Calculated properties

Ag4RhF7 [C2/m] by r2SCAN => V/N 14.0 Å^3/atom